formula; system; theory; remark; result
an interstitial O2 molecule in amorphous Ga-Zn oxide (Ga:Zn = 1:2); charge 0, as a triplet O2 molecule, with O bonded to no metal, and O bonded to no metal; r2SCAN; a learned potential made the glass; "interatomic distance in the O–O bond 1.208 angstrom; highest harmonic LVM wavenumber of the defect in a rigid host 1554 cm-1; Bader charge averaged over those O atoms -0.06 e"
Si(100) 2×1 with both atoms of every dimer bearing one Cl; "etch step (*Si)SiCl3 + *Si-Cl → *Si-*Si + SiCl4(g), where the two that stay were already bonded before the step (SiCl4 leaving, with a neighbour's Cl; once the site has reacted with 2 HCl), 1.18 nm² cell"; r2SCAN+rVV10; "this method missed its lab check on desorption; includes the strain of a crowded layer"; "reaction energy to the separated products 1.07 eV; product desorption energy 0.31 eV"
hydroxylated (-111)-oriented monoclinic HfO2 surface with 2.3 × 10¹⁴ terminal and 2.3 × 10¹⁴ bridging OH per cm²; "band of the symmetric N-C stretch of CH3 bonded to N (mixed with the rock of CH3 bonded to N; one mode per cell) at the reacting site after the step O-H* + SiMe2(NMe2)2 → O-SiMe2(NMe2)* + HNMe2, 1.3 nm² cell"; rev-vdW-DF2; "not checked against measurements; the product may have lower forms"; IIR per cell (E ⊥ surface) 16 km/mol
dipolar dissociation (DD) channel e⁻ + W(O)H2 → H⁻ + [W(O)H]⁺ + e⁻ (gas phase); -; ωB97M-V//ωB97X-D3(BJ); not checked against measurements; minimum energy thermochemically required for the reaction at 0 K 10.52 eV
gas-phase reaction AlH2(dmap) → AlH(CH3N(CH3)CH2CH(CH2)O) + H2; dmap: 1-dimethylamino-2-propoxide; optB88-vdW//PBE0-D3(BJ); not checked against measurements; reaction enthalpy at 298 K 122.2 kJ mol⁻¹
H interstitial defect in amorphous InGaZnO4; 168-atom sample no. 5; HSE06 (relaxed in HSE06) + transition-state theory with r2SCAN prefactors; "a learned potential made the glass; the activation energy is too high, to judge by measurements"; "log10 D (cm²/s) at 100 °C, q = +1 -18.0; log10 D (cm²/s) at 200 °C, q = +1 -14.7; log10 D (cm²/s) at 300 °C, q = +1 -12.5; log10 D (cm²/s) at 400 °C, q = +1 -10.9"
Si0.5Ge0.5(100)-(2×1), with one H on each dimer atom; etch step (*Si)2(*SiH)GeH + Cl2(g) → (*Si)2GeHCl + *SiHCl (Cl2 breaking the Ge-Si dimer bond), at a site where one Ge atom starts bonded to H at 1.54, Si at 2.40, Si at 2.41, Si at 2.44 Å, 1.22 nm² cell; r2SCAN+rVV10; one random arrangement of the alloy; "interatomic Ge-Cl distance in the activated complex (bond made by the reaction) 2.70 angstrom; interatomic Si-Cl distance in the activated complex (bond made by the reaction) 4.59 angstrom; Cl···Cl separation in the transition state, a bond that is broken 2.28 angstrom; Ge-Si separation at the saddle point (bond broken in the reaction) 2.75 angstrom; lower bound on the imaginary frequency of the transition state 121 cm-1"
hydroxylated hexagonal La2O3(0001) surface at a coverage of 10.0 OH nm⁻²; "O atom (in CH3O3S; bonded to S, and to La of the surface; accepting an H bond from O) of the adsorbed product of the step OH* + MeSO3H → O3SMe* + H2O, coverage 0.83 per nm²"; r2SCAN ΔSCF on r2SCAN+rVV10 geometries; "not checked against measurements; one of several forms of this termination; the surface is metastable, as it has a lower form; the product may have lower forms; a little less sure, as it converged slowly"; "O 1s CLS w.r.t. the S-bound O site of gas-phase MsOH -2.26 eV; final-state (screening) part of the O 1s shift (relative to O bonded to S in gaseous MeSO3H) -1.52 eV"